First-principles data

r²SCAN+SOC gives the (110) surface of Ba2As (Fm-3m) (16.4 Å thick layer) a vacuum work function of 2.41 eV.

PET-MAD-S 1.6 (machine-learned potential) gives RbLiH2Br4 (I222) a volume per atom of 27.3 Å³ per atom.